First-principles data

amorphous InGaZnO4 (cooled at 270 K/ps), hydroxyl's O at interstitial H (charge -1; with two electrons trapped on metals) by HSE06 on r2SCAN geometries (remark: such values missed their lab check; a learned potential made the glass; some sites may ionize in a larger cell; some sites aren't minima in HSE06; most sites include a lasting rearrangement of the glass; most sites are probably less stable than at charge +1) => site-averaged magnitude of C_Q for ¹⁷O coordinated to 2 In and 1 Zn (5 sites) 4.98 MHz, site-averaged magnitude of C_Q for ¹⁷O coordinated to 1 In and 1 Ga (3 sites) 6.41 MHz, size of the quadrupole coupling C_Q of ¹⁷O (mean over the 4 sites where it's bonded to 1 In, 1 Ga and 1 Zn) 6.15 MHz, site-averaged magnitude of C_Q for ¹⁷O coordinated to 1 In and 2 Zn (4 sites) 5.72 MHz
the reaction Ir(CH2CHCH2)3(g) + 21/2 H2(g) → Ir(s) + 9 CH4(g) by ωB97M(2) with measured sublimation enthalpies (remark: the same calculation in ωB97M-V missed its lab check) => reaction enthalpy at 298 K -9.16 eV